Crystal & Space group & System & Method & Remark & Result \\
\hline
interstitial O$_{2}$ molecule in a-InGaZnO of composition In:Ga:Zn = 3:1:1 & - & - & HSE & a learned potential made the glass; not checked against measurements, and a related check on crystals missed & standard deviation over sites beside voids of the transition level (0/-2) 0.17 eV; standard deviation over sites beside voids of the transition level (0/-1) 0.28 eV; standard deviation over sites beside voids of the transition level (-1/-2) 0.19 eV \\
bare Cu(111) slab & - & reaction Hf(NO3)4 → HfN4O12* (with its ring open) at a full inhibitor layer of aniline (bound by aniline → C6H6N* + ½ H2; 5.4 per nm²), 1.48 nm² supercell & r²SCAN+rVV10 & not checked against measurements; a surface atom is drawn up, over an unknown barrier; an unconfirmed saddle; its electronic state is in doubt & transition-state energy (relative to the separated reactants) 0.96 eV; activation barrier (from the adsorbed state) 1.45 eV \\
gaseous Ta2I10 & - & from the crystal with space group P-1, 1 formula unit per primitive cell, hypothetical packing copied from the Nb analogue & rev-vdW-DF2 & - & dipole moment 0.00 D; lowest harmonic wavenumber 22 cm-1; mean Ta-I bond length 2.766 Å \\
reaction WO$_{2}$(OH)$_{2}$(g) + e⁻ → WO$_{2}$(OH)(g) + OH⁺(g) + 2e⁻ & - & - & CCSD(T)//ωB97X-D3(BJ) & not checked against measurements & thermochemical threshold energy at 0 K 18.01 eV \\
gas-phase reaction TaF4(NEtMe) → TaF4 + NEtMe & - & - & PBE0-D3(BJ) & - & Ta-N distance to the leaving ligand in the reactant 1.919 Å; total Wiberg-Mayer bond order to the leaving ligand 1.15; relaxed force constant of the bond that breaks 395 N/m; Bader charge on the leaving ligand in the reactant -0.36 e; electronic dissociation energy to unrelaxed fragments 430 kJ/mol \\
zinc-blende Si$_{0.5}$Ge$_{0.5}$ & - & (P$_{\mathrm{Si}}$ + P$_{\mathrm{Ge}}$) complex, an ordered alloy, charge 0, atom: Si with 1 P at 2.26 Å and 3 Ge at 2.38 to 2.42 Å, 2.3 Å from the defect & HSE06 ΔSCF on r²SCAN geometries & such values missed their lab check; one k-point can split like atoms by about 0.3 eV; the frozen core may make Si's shifts 10 to 20% too large & core-level Si 2p binding-energy shift (relative to the perfect crystal) 0.32 eV \\
dissociation of adsorbed Al(CH$_{3}$)$_{2}$ClF into adsorbed Al(CH$_{3}$)$_{2}$F and Cl on the Al/Ir-terminated IrAl(110) surface & - & - & harmonic transition-state theory on rev-vdW-DF2 & this method missed its lab check on barriers; only an estimate, as no saddle converged & log10 of the forward rate constant in s⁻¹ (200 °C) 7.5; log10 of the forward rate constant in s⁻¹ (300 °C) 8.4; log10 of the forward rate constant in s⁻¹ (400 °C) 9.1; log10 of the backward rate constant in s⁻¹ (300 °C, per site at unit coverages) 4.3 \\
zinc-blende gallium arsenide & F$\bar{4}$3m & (V$_{\mathrm{Ga}}$ + O$_{\mathrm{As}}$) complex, charge 0, spin 1, about Cs symmetry, nucleus: As with 3 Ga at 2.44 to 2.46 Å, with the most spin, mean of 2 alike & HSE & the isotropic part lacks core polarization; in a test radical the isotropic part was over 25% off the all-electron value & principal ⁷⁵As hyperfine value (smallest in size) 142 MHz; principal ⁷⁵As hyperfine value (middle in size) 145 MHz; principal ⁷⁵As hyperfine value (largest in size) 345 MHz \\
polar orthorhombic (Pca21) Hf0.5Zr0.5O2 with Gd on 6.25% of the cation sites and compensating vacancies on 1.56% of the O sites & - & (001) film at -1% biaxial strain, one quasi-random Hf15Zr15Gd2O63 cell, uniform polarization reversal with oxygen crossing the cation planes, through Pbcm & r²SCAN+rVV10 & this method missed its lab check; real films switch at far lower fields & intrinsic coercive field from the path's steepest slope (forward) 17.5 MV/cm; intrinsic coercive field from the path's steepest slope (backward) 16.4 MV/cm \\
t-ZrO$_{2}$ (101) slab in vacuum (P42/nmc, 6 cation layers) & - & indexed with a = 3.6 Å, b = 3.6 Å, c = 5.2 Å, no adsorbates, Gd-doped in the second cation layer, 2 Gd on Zr sites and 1 O vacancy per 45 Å² cell & r²SCAN+rVV10 & not checked against measurements; the k-mesh can miss a band edge; 4f levels left out & ionisation energy (face near the dopants) 6.07 eV; ionisation energy (far face) 7.14 eV; electron affinity (face near the dopants) 2.00 eV; electron affinity (far face) 3.07 eV; theoretical band gap (counting any surface states) 4.07 eV \\
alpha-alumina & R$\bar{3}$c & V$_{\mathrm{Al}}$, charge +2, spin 3/2, about C1 symmetry, nucleus: O with 1 O at 1.48 Å and 2 Al at 2.07 to 2.08 Å, 2.71 Å from the atom with the most spin & PBEsol on HSE06 geometries & a lower, rearranged state exists; the state is in doubt & isotropic ¹⁷O hyperfine coupling a -6.07 MHz; axial ¹⁷O hyperfine coupling b (A∥ = a + 2b) -5.89 MHz; quadrupole coupling eQVzz/h of ¹⁷O -18.6 MHz; net spin on the atom (in its Voronoi cell) 0.148 electrons \\
W$_{2}$N (ditungsten nitride) & I4$_{1}$/amd & randomly placed Cl atoms on N sites, defect-to-lattice-site ratio 3.1:100, corresponding to 9% of the nitrogen positions & GGA-PBEsol & a cell changed shape, which a film might not allow & shortest distance from Cl to the nearest Cl 2.62 Å; shortest distance from Cl to the nearest N 2.55 Å; shortest distance from Cl to the nearest W 2.22 Å; shortest distance from N to the nearest N 2.62 Å; shortest distance from N to the nearest W 1.98 Å; shortest distance from W to the nearest W 2.51 Å \\